r2SCAN meta-GGA predicts that B impurity at the coincidence interface of (111)-oriented Rh and (0001)-oriented Ti (1.00 nm² of interface per solute atom, supercell with 16:13 surface cells, rotation angle 13.9°, in-plane strains in Ti of 1.6% and 1.6%) (remark: not checked against measurements; an idealized interface, with no sites tried inside the Ti; a lower structure may exist; a lower, rearranged form on a fracture surface isn't counted; the conductor would break within itself first) has an E_seg^FS, interstitial solute from bulk Rh to the Rh fracture surface (negative = bound) of -0.34 eV.

rev-vdW-DF2 predicts that the reaction CoCp(CO)2* → Co(CO)2* + (Cp)* on Si-terminated CoSi2(111) precovered with 5.4 CH3 per nm² (1.49 nm² cell) (remark: the surface itself rearranges; DFT didn't follow the whole path) has a transition-state Co–C bond length for the bond being broken of 2.71 angstrom, a transition-state imaginary-mode wavenumber with immobile slab atoms, sign dropped of 62 cm^-1, a net Bader charge of the adsorbate at the transition state of -0.84 e and a zero-point vibrational energy correction to the forward reaction barrier of -0.03 eV.